Calculated properties

AgNiRhCl6 (P-31m) | r2SCAN+rVV10 | average volume per atom 21.3 Å³/atom